Calculated properties

Crystal & Space group & Case & Method & Remark & Formation energy per atom [eV/atom] \\
\hline
ordered Rb$_{0.5}$Na$_{2.5}$As & Immm, orthorhombic & - & HSE06 & - & -0.4 \\
Mg2GaAl3O8 & R3m & - & r2SCAN & - & -3.1 \\
PbB$_{2}$O$_{3}$F$_{2}$ & P31m, trigonal & ultrathin sheet, 1L & PBEsol & doubtful: it includes the strain energy of another functional's geometry & -2.3 \\
BeCu$_{2}$I$_{4}$ & I$\bar{4}$2m, tetragonal & - & WC & doubtful: it includes the strain energy of another functional's geometry & -0.5 \\
ordered GeS$_{0.5}$Te$_{0.5}$ & R3m, rhombohedral & - & MACE-MPA-0 (machine-learned potential) & - & -0.1 \\
YSc$_{2}$InN$_{4}$ & P2/m, monoclinic & - & PBEsol & - & -1.4 \\
BaSrTl$_{4}$O$_{4}$ & P2/m, monoclinic & - & rev-vdW-DF2 & doubtful: it relaxed to a cell whose proportions differ from the given one's by over 8% & -1.6 \\
Ru$_{2}$Cu$_{3}$Pt$_{5}$Al$_{4}$ & Amm2, orthorhombic & - & PBEsol & - & -0.3 \\